DFT results

WC gives a (112̄0) slab of La₂PdAgGe₂ (space group P6̄m2) (6.6 Å film) a near-Fermi-level density of states (DOS, window half-width ≈ 0.2 eV) of 0.808 states/eV per atom.
DFT-PBEsol gives the (110) surface of VWGeSi3 (space group P4mm) (4.5 Å film) a near-Fermi-level density of states (DOS, window half-width ≈ 0.2 eV) of 0.758 states/eV per atom.
rev-vdW-DF2 predicts that CrOCl (chromium(III) oxide chloride) (space group Pmmn) has a maximum site-projected spin moment of 2.832 μB.
MS0 gives a Si atom occupying a Ge lattice site (Si_Ge) in SrPt₄Ge₁₂ (space group Im3̄) (8.33% Si) a near-Fermi-level density of states (DOS, window half-width ≈ 0.4 eV) of 0.453 states/eV per atom.
PET-OMat-S (machine-learned potential) predicts that a (010) slab of SrYCuSe₃ (space group P2₁/m) (8.1 Å film) has a surface energy of 0.6 J/m².
MS-PBEl predicts that ZrNbMn₂ (space group Fm3̄m) has a near-Fermi-level density of states (DOS, window half-width ≈ 0.2 eV) of 0.753 states/eV per atom, an average band velocity magnitude at E_F of 4.393 10⁵ m/s, a spin polarization ratio near the Fermi energy of -30.53 % and a maximum site-projected spin moment of 0.207 μB.
DFT (r2SCAN) gives the (100) surface of GdCuO3 (space group Pnma) (6.2 Å film) a surface energy of 1.1 J/m².
optB88-vdW gives TiMoAl₄ (space group I4̄m2) a near-Fermi-level density of states (DOS, window half-width ≈ 0.4 eV) of 0.646 states/eV per atom.
HISS gives a (110) slab of Sc₂RuCo (space group P4/mmm) (11.1 Å film) (remark: doubtful) a near-Fermi-level density of states (DOS, window half-width ≈ 0.2 eV) of 0.447 states/eV per atom.
DFT (r2SCAN) predicts that a neutral Si vacancy in La2Ni2GeSi (space group P-6m2) (24-atom cell, from the pure elements) has an E_form of 2.6 eV.
hybrid DFT (HSE06) gives a P atom occupying a Sb lattice site (P_Sb) (site 2 of 2) in ordered AlAs₀.₄Sb₀.₆ (space group Cm) (1 in 9) a calculated width of the largest electronic gap close to E_F of 1.541 eV and a calculated highest occupied to lowest unoccupied eigenvalue gap of 1.541 eV.
M05-2X predicts that GaAl₄As₂Sb₃ (space group Cm) has a calculated bandgap energy of 2.9 eV.
r2SCAN+D4+SOC gives a Bi atom occupying a S lattice site (Bi_S) (site 3 of 3) in Cu₃SbS₄ (space group Pmn2₁) (1 in 16) (remark: doubtful: it includes the strain energy of another functional's geometry) a substitution energy of 1.6 eV.
DFT (r2SCAN) predicts that the (010) surface of YB2C (space group Pbam) (3.4 Å film) has a near-Fermi-level density of states (DOS, window half-width ≈ 0.2 eV) of 0.446 states/eV per atom.
BEEF-vdW predicts that a Cu atom occupying an Ir lattice site (Cu_Ir) (site 3 of 3) in Ca₂Ir₄NiP₃ (space group P4̄m2) (1 in 12) has a near-Fermi-level density of states (DOS, window half-width ≈ 0.4 eV) of 0.517 states/eV per atom.
DFT-PBEsol predicts that a neutral C-on-Si antisite defect (C_Si) in V₁₀Si₆C (space group P3̄1m) (34-atom cell, from the pure elements) has an E_form of 2.2 eV.